B4 zinc(II) oxide, Cu_i center, q = +1; GGA-PBEsol; on-site force constant of Cu (softest direction): 2.2 eV/Å²; on-site force constant of Cu (intermediate direction): 10.3 eV/Å²; on-site force constant of Cu (stiffest direction): 32.8 eV/Å²
C in Fd-3m, interstitial Cu, charge +1; HSE (remark: from a small supercell, whose images affect the defect strongly); on-site force constant of Cu (in any direction): 34.9 eV/Å²
zincblende Ge0.5Si0.5, Cu_Ge center, ordered structure, -1 charge state; HSE (remark: rough, as its electronic state depends on the k-points; the force constants are rough); on-site force constant of Cu (softest direction): 6.0 eV/Å²; on-site force constant of Cu (intermediate direction): 9.9 eV/Å²; on-site force constant of Cu (stiffest direction): 10.1 eV/Å²
cubic boron nitride, Cu_i center, q = -1; GGA-PBEsol (remark: from a small supercell, whose images affect the defect strongly); on-site force constant of Cu (softest direction): 21.0 eV/Å²; on-site force constant of Cu (intermediate direction): 23.5 eV/Å²; on-site force constant of Cu (stiffest direction): 43.3 eV/Å²
4H-carborundum in P6_3mc, Cu_C center, 4H polytype, quasi-cubic C site, charge q = 0, spin moment 3 μ_B; GGA-PBEsol (remark: its small supercell probably lowers the symmetry; from a small supercell, whose images affect the defect strongly); on-site force constant of Cu (softest direction): 17.5 eV/Å²; on-site force constant of Cu (intermediate direction): 17.7 eV/Å²; on-site force constant of Cu (stiffest direction): 17.8 eV/Å²
cubic gallium(III) arsenide, Cu_i center, q = +1; GGA-PBEsol (remark: rough, as an atom is too loosely held to be harmonic; rough, as it relaxed to another structure than r2SCAN's; that move may be an artifact of one k-point); on-site force constant of Cu (in any direction): 2.0 eV/Å²
corundum (aluminium oxide), Cu_Al center, charge-neutral, N↑ − N↓ = 2; r²SCAN; on-site force constant of Cu (softest direction): 20.1 eV/Å²; on-site force constant of Cu (intermediate direction): 23.3 eV/Å²; on-site force constant of Cu (stiffest direction): 23.3 eV/Å²